First-principles data

[SevenNet-l3i5 (machine-learned potential)] ordered Mg₀.₇₅Cd₀.₂₅F₂ (space group Cmmm), neutral point defect V_F (next to 3 Mg), relative to the pure elements, supercell of 24 atoms: formation energy = 5.81 eV
[hybrid DFT (HSE06)] MgScHfFe (space group P4mm), neutral point defect Hf_Fe, relative to the pure elements, supercell of 32 atoms (remark: doubtful: it includes the strain energy of another functional's geometry): formation energy = 2.16 eV